Computed values

W substituting for Mg (6-fold site) in Mg3Nb6O11 [P-3m1] (1 in 6) was studied in DD-RSH-CAM, where its calculated widest gap near the Fermi level equals 0.374 eV, its calculated gap between filled and empty levels equals 0.374 eV, its net spin moment of the cell equals 2 μB and its largest spin moment on one atom equals 1.699 μB. FeRh2Ge [I4/mmm] was studied in r²SCAN, where its lowest optical phonon at the zone centre (negative if imaginary) equals 102.2 cm⁻¹. Within HSE06, a neutral Si-on-Ge antisite (site 7 of 7) in monoclinic Ge<sub>7</sub>Si<sub>5</sub> [Pm, #6] (24 atoms per supercell) is found to have a calculated widest gap near the Fermi level of 1.077 eV and a calculated gap between filled and empty levels of 1.077 eV. Within r²SCAN+rVV10, the (001) surface of CaMgGe [Pnma] (8.3 Å film) is found to have an electron affinity of 2.51 eV. Within r²SCAN, cubic AlRuCrHf [F-43m, #216] (remark: doubtful: the gap is so narrow that the bands may be inverted) is found to have a mean electron effective mass of 0.42 electron masses. Within LDA, a neutral Pd-on-Sc antisite (8-fold site) in rhombohedral GaCuPd<sub>2</sub>Sc<sub>4</sub> [R-3m, #166] (32 atoms per supercell) is found to have a density of states within about 0.4 eV of the Fermi level of 0.720 states/eV per atom. Within LDA, a neutral N-on-P antisite (site 2 of 2) in trigonal B<sub>6</sub>N<sub>3</sub>P<sub>2</sub>As [P3m1, #156] (48-atom host supercell, chemical potentials taken from the elemental phases) (remark: doubtful: it includes the strain energy of another functional's geometry) is found to have a formation energy of -1.26 eV. Within r²SCAN, the (10-10) face of hexagonal Fe<sub>2</sub>Mg [P6<sub>3</sub>/mmc, #194] (thickness t = 12.4 Å) is found to have a surface energy of 1.44 J/m². Ba4IrS6 [R-3c] was studied in AM05 (remark: doubtful: the average over energy may be far from the value at the Fermi level itself, and can even change the other way), where its density of states within about 0.4 eV of the Fermi level equals 0.575 states/eV per atom. monoclinic TiZr<sub>2</sub>N<sub>2</sub> [C2/m, #12] was studied in r²SCAN, where its formation energy equals -1.65 eV per atom. trigonal Pt<sub>5</sub>SSe<sub>4</sub>Te<sub>5</sub> [P3m1, #156] was studied in r²SCAN+D3(BJ), where its density of states within about 0.4 eV of the Fermi level equals 0.348 states/eV per atom. Within rSCAN, a neutral O-site vacancy (next to 2 H) in kieserite-type H<sub>2</sub>NiSeO<sub>5</sub> (36 atoms per supercell) is found to have a net spin moment of the cell of 8 μB and a largest spin moment on one atom of 1.697 μB. Within HSE06, the (100) surface of BaCuBSe3 [C2/m] (5.1 Å film) is found to have an ionization potential of 4.56 eV. Within GGA-PBEsol, a neutral Si-site vacancy (9-fold site) in rhombohedral NiPt<sub>2</sub>Si<sub>4</sub> [R-3m, #166] (28 atoms per supercell) is found to have a density of states within about 0.4 eV of the Fermi level of 0.358 states/eV per atom. Within LDA, Y2Ir6Al3B [P-6m2] (remark: doubtful: it includes the strain energy of another functional's geometry) is found to have an energy of mixing from YIr3B2 and YIr3Al2 in the P6/mmm structure of 75.53 meV/atom. Within r²SCAN, Co at the Pt position in hexagonal Pt<sub>2</sub>Ir<sub>3</sub>La [P6/mmm, #191] (site fraction 1/12) is found to have a substitution energy of 1.01 eV. Within GGA-PBEsol, the (110) face of tetragonal InNbTi<sub>2</sub> [P4/mmm, #123] (thickness t = 7.1 Å) is found to have a work function of 4.42 eV. N at the C position in hexagonal TaTi<sub>3</sub>C<sub>2</sub> [P6<sub>3</sub>/mmc, #194] (site fraction 1/16) was studied in r²SCAN, where its lattice constant a equals 3.021 Å, its lattice constant c equals 19.62 Å, its mean distance from the doped site to its 6 nearest neighbours equals 2.117 Å and its change in volume per atom equals -0.346 %. Cd substituting for Se (site 1 of 2) in beta-SeO2 [Pmc21] (1 in 16) was studied in r²SCAN+D3(BJ), where its mean distance from the doped site to its 3 nearest neighbours equals 2.273 Å and its change in volume per atom equals 3.476 %. A neutral Tl-site vacancy (3-fold site) in monoclinic CuTl<sub>2</sub>AsO<sub>4</sub> [P2<sub>1</sub>, #4] (32 atoms per supercell) was studied in DD-RSH-CAM, where its calculated gap between filled and empty levels equals 2.428 eV, its net spin moment of the cell equals 1 μB and its largest spin moment on one atom equals 0.671 μB. Zn substituting for Pd (next to 4 Co, 4 Fe and 4 Pd) in Fe2Co2Pd3Ni [P2/m] (1 in 12) was studied in BEEF-vdW, where its density of states within about 0.4 eV of the Fermi level equals 0.913 states/eV per atom, its spin polarisation near the Fermi level equals -69.39 %, its net spin moment of the cell equals 42.94 μB and its largest spin moment on one atom equals 2.878 μB. Within HSE06, the (100) surface of CoIn2 [Fddd] (5.2 Å film) is found to have a calculated band gap of 0.00 eV. The (11-20) face of rhombohedral IrKF<sub>6</sub> [R-3m, #166] (thickness t = 15.2 Å) was studied in GGA-PBEsol, where its surface energy equals 0.06 J/m². A neutral Si-on-Te antisite in a sheet of Si2Te3 (30-atom cell) was studied in r²SCAN, where its density of states within about 0.4 eV of the Fermi level equals 0.294 states/eV per atom.